{"compound": "gallium niobium oxide (GaNbO4)", "space_group": "I-4", "method": "r²SCAN", "remark": "doubtful", "average electron effective mass [m_0]": 0.81}
{"compound": "ordered Mg0.25Hg0.75Se0.5Te0.5", "space_group": "Cmm2", "method": "HSE", "average electron effective mass [m_0]": 0.06}
{"compound": "Bi2ScAlO6", "space_group": "R3", "method": "SCAN", "average electron effective mass [m_0]": 0.53}
{"compound": "sodium strontium iridium hydride (NaSrIrH6)", "space_group": "F-43m", "method": "mBEEF", "average electron effective mass [m_0]": 0.56}
{"compound": "InPS3Se", "space_group": "P1", "method": "N12", "average electron effective mass [m_0]": 0.40}
{"compound": "CaFeOS", "space_group": "Cmc21", "method": "r²SCAN", "average electron effective mass [m_0]": 1.09}
{"compound": "Hg2AtBr3", "space_group": "Cm", "method": "r2SCAN+D3(BJ)", "average electron effective mass [m_0]": 0.35}
{"compound": "GaMgSe2Te2Tl", "space_group": "C2", "method": "r2SCAN+rVV10", "average electron effective mass [m_0]": 0.23}
{"compound": "BaCaPCl", "space_group": "R3m", "method": "GGA-PBEsol", "average electron effective mass [m_0]": 0.48}
{"compound": "ordered Ba0.5Sr0.5Nb2O6", "space_group": "P2/m", "method": "GGA-PBEsol", "average electron effective mass [m_0]": 0.78}
{"compound": "silver lead bromide (AgPbBr3)", "space_group": "Pm", "method": "DFT-LDA", "remark": "doubtful", "average electron effective mass [m_0]": 0.38}
{"compound": "strontium calcium zinc arsenide (SrCaZnAs2)", "space_group": "Cmc21", "method": "r²SCAN", "average electron effective mass [m_0]": 0.32}
{"compound": "yttrium indium aluminum nitride (YInAl2N4)", "space_group": "I-4", "method": "GGA-PBEsol", "average electron effective mass [m_0]": 0.25}
{"compound": "potassium zinc oxide (K2ZnO2)", "space_group": "I4/mmm", "method": "r²SCAN", "average electron effective mass [m_0]": 0.64}
{"compound": "Al2InS2Se", "space_group": "C2/m", "method": "HSE06+D3(BJ)", "average electron effective mass [m_0]": 0.47}
{"compound": "beryllium cadmium mercury selenide (Be2Cd2HgSe5)", "space_group": "R3m", "method": "r²SCAN", "average electron effective mass [m_0]": 0.11}
{"compound": "silver iridium sulfide (AgIrS2)", "space_group": "R-3m", "method": "r²SCAN", "average electron effective mass [m_0]": 0.32}
{"compound": "Ag2WSe4", "space_group": "I-42m", "method": "rev-vdW-DF2", "remark": "doubtful", "average electron effective mass [m_0]": 1.19}
{"compound": "CFO3Rb3", "space_group": "P63/m", "method": "GGA-PBEsol", "average electron effective mass [m_0]": 0.54}
{"compound": "sodium silver copper telluride (Na2AgCuTe2)", "space_group": "P-6m2", "method": "r²SCAN", "average electron effective mass [m_0]": 0.11}
{"compound": "Li-Ta-Ir-In compound LiTaIrIn", "space_group": "F-43m", "method": "LMBJ", "average electron effective mass [m_0]": 0.40}
{"compound": "calcium cadmium telluride (Ca2CdTe3)", "space_group": "P-3m1", "method": "r2SCAN+D4", "average electron effective mass [m_0]": 0.38}
{"compound": "KNa2PS4", "space_group": "I-42m", "method": "DFT-LDA", "average electron effective mass [m_0]": 0.60}
{"compound": "ordered Cd0.2Zn0.8S", "space_group": "R3m", "method": "DFT-LDA", "average electron effective mass [m_0]": 0.15}
{"compound": "Al2Ga2O8Si", "space_group": "C2/m", "method": "r2SCAN+D3(BJ)-ATM", "average electron effective mass [m_0]": 0.40}
{"compound": "H2K2S", "space_group": "C2/c", "method": "r2SCAN+SOC", "average electron effective mass [m_0]": 0.76}
{"compound": "ordered LiBeP0.5Sb0.5", "space_group": "P4mm", "method": "HSEsol", "average electron effective mass [m_0]": 0.31}
{"compound": "magnesium molybdenum arsenide (Mg3MoAs4)", "space_group": "Pmn21", "method": "r²SCAN", "average electron effective mass [m_0]": 0.98}
{"compound": "potassium silver titanium selenide (KAg3TiSe4)", "space_group": "P-43m", "method": "GGA-PBEsol", "average electron effective mass [m_0]": 0.43}
{"compound": "rubidium zinc hydride (Rb2ZnH4)", "space_group": "I4/mmm", "method": "r²SCAN", "average electron effective mass [m_0]": 0.36}
{"compound": "Bi2CaO3S", "space_group": "Cm", "method": "DFT-LDA", "average electron effective mass [m_0]": 0.38}
{"compound": "radium aluminum bromide (RaAl2Br6)", "space_group": "R3", "method": "MS1", "average electron effective mass [m_0]": 2.19}